| Compound | Space group | System | Method | Remark | Net magnetic moment [μB per atom] | experimental value |
|---|---|---|---|---|---|---|
| AuFeV2 | P4/mmm | - | GGA-PBE | - | 0.2 | - |
| MnNiRhSn | F-43m | - | GGA-PBEsol | - | 1.1 | MnNiRhSn (L2_1 Heusler, Fm-3m): saturation moment per atom = 1.01 μB |
| FeNbO4 | I-4m2 | - | vdW-DF-C09 | not the ground state | 0.8 | - |
| AlMnY | P4/nmm | - | PW91 | - | 0.8 | - |
| FeO7Sr3V | I4mm | - | r²SCAN | - | 0.0 | - |
| CoCu | P-6m2 | - | r²SCAN | - | 0.9 | - |
| Br2CuFV | P2/m | at a pressure of 2.5 GPa | DFT-LDA | - | 0.6 | - |
| Fe6Ga4Li | R-3m | (0001) biaxial strain, ε = -1.5% | PW91 | - | 1.0 | - |